DFT results

According to HSE06 hybrid DFT, Tl3BSe3 in P2_1/m, monoclinic has a calculated Eg of 1.23 eV.
According to r2SCAN meta-GGA, BaCaTi2N4 in P4mm has an effective mass of holes in the a–b plane of 0.73 m_e and a c-axis hole effective mass of 6.1 m_e.
According to r2SCAN meta-GGA, MgZrZn10 in Pmmm has a cell volume per atom of 15.6 A^3/atom.
At the r2SCAN meta-GGA level, Sr2Au4In3 in Cmce, orthorhombic shows a principal EFG component Vzz at the Sr site of 1.30 ×10²¹ V/m², an EFG asymmetry parameter η at the Sr site of 0.07, a magnitude of the Sr quadrupole coupling constant of 9.62 MHz and a highest Sr NQR frequency of 1.60 MHz.
According to r2SCAN meta-GGA, IrPdB in P2_1/m, monoclinic has a bulk modulus of 215 GPa.
At the r2SCAN meta-GGA level, TiCu5Au6 in Immm, orthorhombic shows a calculated fundamental gap including spin–orbit effects of 0.00 eV.
According to r2SCAN meta-GGA, Ca2Ir2ZnIn3 in Cm, monoclinic has an Im ε_inter at ħω = 3 eV of 13 and an Im ε_inter at ħω = 5 eV of 5.0.
According to r2SCAN+rVV10, Pt2GaSe3 in P-3m1, trigonal has a number of electrons in occupied 5d states per Pt atom of 8.6, a band center ε_5d − EF of occupied Pt states of -4.34 eV, a number of electrons in occupied 4s states per Ga atom of 1.6, a band center ε_4s − EF of occupied Ga states of -5.70 eV, a number of electrons in occupied 4p states per Ga atom of 1.5 and a number of electrons in occupied 4p states per Se atom of 4.3.
According to r2SCAN meta-GGA, YScP in I4/mmm, tetragonal has a mean net atomic charge of Y from Bader analysis of 1.46 e and a mean net atomic charge of P from Bader analysis of -2.27 e.
At the r2SCAN+rVV10 level, Sr2GeS4 in Pnma, orthorhombic shows a number of electrons in occupied 4s states per Ge atom of 1.1, an occupied Ge 4s band centre relative to the VBM of -10.16 eV, a number of electrons in occupied 4p states per Ge atom of 2.3, a number of electrons in occupied 3p states per S atom of 5.0 and an occupied S 3p band centre relative to the VBM of -1.86 eV.
According to r2SCAN+rVV10, FrMnCmSe3 in Cmcm, orthorhombic has an absolute local spin moment on Mn including SOC of 4.15 μB and an absolute local spin moment on curium including SOC of 6.57 μB.
According to r2SCAN meta-GGA, LiTlPbF6 in P312, trigonal has a cell volume per atom of 15.3 A^3/atom.